First-principles data

Q: What does r2SCAN+U give for Ti₂(SO₄)₃ (dititanium trisulfate) (P1̄, no. 2)?
A: The theoretical hydrostatic deformation potential of the lowest direct gap (dE/d ln V) is -1.01 eV, the logarithmic volume derivative of the magnetic moment is 0.11 and the bulk modulus under hydrostatic loading is 40.6 GPa.

Q: What does r²SCAN give for Al₂Ge₂Sc (P3̄m1, no. 164)?
A: The interband contribution to ε2 at 0.5 eV is 6.5, the interband contribution to ε2 at 0.75 eV is 19, the interband contribution to ε2 at 1 eV is 20, the interband contribution to ε2 at 1.25 eV is 18, the interband contribution to ε2 at 1.5 eV is 19 and the interband contribution to ε2 at 2 eV is 19.

Task: estimate the r2SCAN + SOC result for GePb₄S₄Te (R3m, no. 160).
Answer: spin-splitting energy ΔE (VB) 85 meV, spin-splitting coefficient αVB 1.9 eV Å, conduction band spin-splitting energy 85 meV and conduction-band spin-splitting coefficient α 1.9 eV Å

Q: What does HSE give for Fe₂Li₄O₁₂TeW (P1, no. 1)?
A: The theoretical band gap is 1.46 eV.